formula; system; theory; remark; minimum log10 ratio of the uptake rate on Ru(0001) to that on Al₂O₃ at 150 °C; minimum log10 ratio of the uptake rate on Ru(0001) to that on Al₂O₃ at 250 °C; minimum log10 ratio of the uptake rate on Ru(0001) to that on Al₂O₃ at 350 °C; upper limit of log10 of the uptake rate on Ru(0001) over that on Al₂O₃ at 150 °C; upper limit of log10 of the uptake rate on Ru(0001) over that on Al₂O₃ at 250 °C; upper limit of log10 of the uptake rate on Ru(0001) over that on Al₂O₃ at 350 °C
clean Ru(0001) surface versus an a-Al₂O₃ surface with 7.2 OH groups per nm²; "initial uptake of tricarbonyl(trimethylenemethane)ruthenium after the inhibitor 3-hexyne (100 Pa; a full layer wherever it stays), at 10 Pa precursor"; transition-state theory on optB88-vdW//r2SCAN+rVV10 (no better than guessing on published processes); "r2SCAN+rVV10 missed its lab check on sticking probabilities; first steps on ideal surfaces, not a film's selectivity; one patch of a glass that a learned potential made; the limits are for a further step that takes 1 s or no time; the slab has a lower form; this approach missed its lab check on selectivity; uptake on Ru(0001) is rough"; -15.4; -12.4; -10.3; -12.0; -9.6; -7.0